{"formula": "Li₂TaO₃", "sg": "C2", "xc": "r2SCAN", "formation energy [eV per atom]": -2.66}
{"formula": "ThTi₆N₂", "sg": "C2/m", "xc": "r2SCAN", "remark": "the magnetic order is undecided", "magnetic moment [μB per atom]": 0.06}
{"formula": "calcium zirconium selenide (CaZrSe₃)", "sg": "P2/m", "xc": "r2SCAN", "formation energy [eV per atom]": -1.86}
{"formula": "Ti₄MoNi₃", "sg": "Cmcm", "xc": "r2SCAN", "remark": "the magnetic order is undecided", "magnetic moment [μB per atom]": 0.06}
{"formula": "BaNi₂TiO₆", "sg": "P1̄", "xc": "r2SCAN+U", "remark": "the magnetic order is undecided", "largest atomic moment [μB]": 1.55, "magnetisation [T]": 0.21, "size of the spin polarisation at Fermi level [%]": 100, "lead of parallel spins over the best other order [meV per magnetic atom]": 0.0}
{"formula": "MnRhO₂(SeO₃)", "sg": "P1̄", "xc": "r2SCAN+U+rVV10", "volume [Å³ per atom]": 13.1}
{"formula": "WCu₃", "sg": "P3̄m1", "xc": "r2SCAN", "volume [Å³ per atom]": 13.0}
{"formula": "KAl₃Si", "sg": "I4mm", "xc": "r2SCAN", "formation energy [eV per atom]": -0.03}